Computed values

alpha-quartz silica (space group P3_221), substitutional As impurity at the Si site complexed with H in an interstitial position, net spin 0 μB at charge +2 and 1 μB at charge +1 | HSE (remark: it has rearranged away from the named sites; one charge is never the lowest (negative U); the pair isn't bound at some charges; one vibration describes it poorly; such barriers missed their lab check, and real ones can be far lower) | classical capture barrier from the configuration-coordinate curves (electron capture at charge +2) 2.09 eV | Marcus capture barrier (electron capture at charge +2) 0.22 eV | classical capture barrier from the configuration-coordinate curves (hole capture at charge +1) 0.10 eV | Marcus capture barrier (hole capture at charge +1) 0.01 eV
amorphous InGaZnO4 with 6.9 OH groups/nm², surface Ga atom (bonded to 3 O, and to O of the adsorbate; 1.1 Å below the adsorbate-free surface's top heavy atom) beside the adsorbed product of the step O-GaMe2* + H2O → O-GaMe(OH)* + CH4 (earlier: GaMe3 binds at O-H and loses Me as CH4), coverage 0.86 per nm² | r2SCAN ΔSCF on r2SCAN+rVV10 geometries (remark: its lab check passed, but had no case like this; one small patch, and a learned potential made the glass; the surface is metastable, as it has a lower form; its calibration, in a metal, may not carry over; the product may have lower forms) | core-level Ga 2p3/2 binding energy (from the vacuum level of the adsorbate-free surface, calibrated to one measured line) 1122.53 eV
reaction Co(cyclo[CCHCHCHCH])* → Co* + cyclo[CCHCHCHCH]* on Co/Si-terminated CoSi(100) precovered with 15.4 Si per nm², 1.17 nm² cell | r2SCAN+rVV10//rev-vdW-DF2 (remark: the same calculation in rev-vdW-DF2 missed its lab check on clean surfaces' barriers; the barrier may be too high, as the path starts above the reactants' lowest state; the saddle has no imaginary mode on a rigid slab; the slab's lower magnetic state isn't used; the clean surface's value is doubtful) | energy of the transition state less that on the clean surface, both relative to the gas -1.04 eV
beta-Si3N4 (space group P63/m), C on N's site next to a vacancy of N, charge +1, spin 1/2, on the N site with 3 Si at a mean 1.74 Å and the N site with 3 Si at a mean 1.74 Å, about C1 symmetry, nucleus: N with 3 Si at 1.72 to 1.74 Å, 2.8 Å from the atom with the most spin | HSE (remark: this charge is never the stable one) | principal ¹⁴N hyperfine value (smallest in size) 5.18 MHz | principal ¹⁴N hyperfine value (middle in size) 5.23 MHz | principal ¹⁴N hyperfine value (largest in size) 9.57 MHz | core-polarization part of the isotropic ¹⁴N hyperfine coupling -1.24 MHz
cubic silver (space group Fm-3m), W on Ag's site at the top of the slip by 1/6[11-2] on (111) | r²SCAN | Bader charge of W (on the site nearest the fault plane) 0.58 e | distance from W to its nearest atom (on the site nearest the fault plane) 2.828 Å | Bader charge of W (far from the fault) 0.59 e | distance from W to its nearest atom (far from the fault) 2.889 Å | relaxation volume (far from the fault) -0.6 Å³
SiClF2* → SiClF* + F* on the Si-terminated tetragonal WSi2(112) surface | rev-vdW-DF2 (remark: this method missed its lab check; the surface itself rearranges) | activation barrier from the adsorbed reactant 0.35 eV
YAG (YAG), Cl in an interstitial position | DD-RSH-CAM | distance from the Cl atom to its nearest neighbour, O (charge +3) 1.61 Å | distance from the Cl atom to its nearest neighbour, O (charge +1) 1.63 Å
gas-phase dissociation SiHMe2Cl → SiHMeCl + CH3 | ωB97M-V//ωB97X-D3(BJ) (remark: not checked against measurements) | bond dissociation energy at 0 K 4.00 eV
tetragonal In3Zr (space group I4/mmm), r2SCAN structure | r2SCAN + SOC | ballistic conductance per area (across the (001) plane) 0.236 ×10¹⁵ S/m² | ballistic conductance per area (across the (100) plane) 0.369 ×10¹⁵ S/m² | ballistic conductance per area (across the (110) plane) 0.374 ×10¹⁵ S/m² | ballistic conductance per area (across the (101) plane) 0.365 ×10¹⁵ S/m² | ballistic conductance per area (across the (111) plane) 0.371 ×10¹⁵ S/m²
GaN (wurtzite), Ca content 12.5% and Sn content 12.5% of cation sites, stress-free, one quasi-random Ga36Ca6Sn6N48 cell | DFT-LDA (remark: not checked against measurements) | longitudinal sound speed along c at open circuit 7.09 km/s
gas-phase dissociative ionization e⁻ + Ta(NtBu)Cl3 → Ta(NtBu)Cl2 + Cl⁺ + 2 e⁻ | PBE0-D3(BJ)//ωB97X-D3(BJ) (remark: not checked against measurements) | thermochemical threshold energy at 0 K 17.88 eV
orthorhombic titanium disilicide (space group Fddd), off-center N on Si's site, with a the shortest axis and c the longest | RPBE + defect scattering theory (remark: not checked against measurements) | residual resistivity in the dilute limit (averaged over directions) 28.0 μΩ cm per at.%
elementary step SiH3N(C(CH3)(NCH(CH3)2))(CH(CH3)2)* → SiH3* + iPr-AMD* over Co(0001), iPr-amd: N,N'-diisopropylacetamidinate | harmonic transition-state theory on RPBE//rev-vdW-DF2 (remark: the path may rise further; it probably has a faster way to split; only an estimate, as no saddle converged; further bonds break past the saddle; the reactant is unbound in this method, so this means little) | log10 of the forward rate constant in s⁻¹ (200 °C) 1.8 | log10 of the forward rate constant in s⁻¹ (300 °C) 3.4 | log10 of the forward rate constant in s⁻¹ (400 °C) 4.6
gas-phase dissociation Hnacnac → CH3NC(CH3)CHCCH3 + NHMe, parent molecule: N,N'-dimethyl-2,4-pentanediimine (enamine) | r2SCAN-D4//ωB97X-D3(BJ) (remark: not checked against measurements) | bond dissociation energy at 0 K 4.17 eV
gas-phase ion-pair formation e⁻ + NMe2Pr → (CH3)2NCHCH2CH3⁺ + H⁻ + e⁻, parent molecule: N,N-dimethylpropylamine | B2GP-PLYP-D3(BJ)//ωB97X-D3(BJ) (remark: not checked against measurements) | thermochemical threshold energy at 0 K 8.28 eV
wurtzite-type AlN, (0001) film at +3% biaxial strain | GGA-PBEsol (remark: not checked against measurements) | longitudinal sound speed along c at open circuit 10.08 km/s